tetragonal LaNi2SnP (P4/nmm, No. 129) was studied in vdW-DF-cx, where its electronic density of states near the Fermi level (within about 0.2 eV) equals 0.622 states/eV per atom.

Within PET-OMat-S (machine-learned potential), orthorhombic ordered Cd0.6Zn0.4Se0.4Te0.6 (Imm2, No. 44) is found to have a cell volume per atom of 30.9 Å³/atom.

Within PET-OMAD-S (machine-learned potential), CdSn3Se4 (R-3m) is found to have a bulk modulus B_0 of 56 GPa.

Within DFT-LDA, a (110)-oriented surface of tetragonal PdCuZnAl (P4mm, No. 99) (8.6 Å slab) is found to have an electron work function of 4.87 eV.

tetragonal BaSr2SnO (P4/mmm, No. 123) was studied in r²SCAN, where its VRH shear modulus G equals 34.46 GPa, its Hill-averaged Young's modulus equals 82.60 GPa, its enthalpy of mixing ΔH_mix from the Pm-3m end members Ba3SnO and Sr3SnO equals 26.30 meV/atom, its Poisson's ratio (Voigt–Reuss–Hill average) equals 0.198, its longitudinal wave speed c_L in a polycrystal equals 4.245 km s⁻¹ and its transverse elastic wave velocity in the polycrystal equals 2.604 km s⁻¹.

Within HSE, a neutral Ge vacancy (site 1 of 5) in SnGe7Se7Te (Pmm2) (32-atom cell) is found to have a calculated largest energy gap near the Fermi level of 0.229 eV and a calculated occupied-unoccupied gap of 0.000 eV.

Within HSE, Ni3Cu (Imm2) is found to have a net magnetization of 0.51 μB per atom.

A 2D sheet of monoclinic PtSn2V2Se10 (Cm, No. 8) (1 layer thick) was studied in DFT-LDA (remark: not the ground state), where its net magnetization equals 0.12 μB per atom.

A (10-10)-oriented surface of hexagonal Hf2Si (P-62m, No. 189) (12.5 Å slab) was studied in HSEsol, where its electron work function equals 3.92 eV.

Within HSE, Zr substituting for Bi in NiPtBi2O8 (P2/m) (1 in 4) is found to have an electronic density of states near the Fermi level (within about 0.4 eV) of 0.094 states/eV per atom, an electron spin polarization in an energy window around E_F of 63.00 %, a total magnetic moment per cell of 3 μ_B and a largest on-site spin moment of 1.453 μ_B.

Within HSE03, a (110)-oriented surface of tetragonal ordered Zr0.8Ti0.2N (I4/m, No. 87) (10.0 Å slab) (remark: doubtful: it includes the strain energy of another functional's geometry) is found to have a surface energy of 2.29 J m-2.

Within GGA-PBEsol, orthorhombic Na2AgCl3 (Immm, No. 71) is found to have a cell volume per atom of 21.2 Å³/atom.